Calculated properties

Compound & Space group & Case & Method & Curie temperature from HSE06 energy mapping [K] \\
\hline
BaAg2MnV2O8 & P-3 & transition: Curie & HSE06 fit to orders, Monte Carlo & 2 \\
Li3CrO4 & Pmn21 & transition: Curie & HSE06 fit to orders, Monte Carlo & 2 \\